Calculated properties

At the r2SCAN level, a magnesium-on-silver substitution (next to 12 Ag) in hexagonal Ag3Pt (P-6m2) (8.33% Mg) shows a lattice constant a of 2.833 Å, a lattice constant c of 9.527 Å, a mean distance from the doped site to its 12 nearest neighbours of 2.867 Å and a change in volume per atom of -0.131 %. According to r2SCAN, a zirconium-on-niobium substitution in orthorhombic B6Nb2TiV2 (Cmmm) (1 in 8) has a lattice constant a of 3.061 Å, a lattice constant b of 22.20 Å, a lattice constant c of 3.194 Å, a mean distance from the doped site to its 7 nearest neighbours of 2.420 Å and a change in volume per atom of 0.879 %. According to r2SCAN, orthorhombic C3Si2Ti (Imm2) has a lattice constant a of 3.140 Å, a lattice constant b of 9.579 Å and a lattice constant c of 4.488 Å. According to r2SCAN, tetragonal PtSiZr4 (P4/mcc) has a lattice constant a of 6.646 Å and a lattice constant c of 5.413 Å.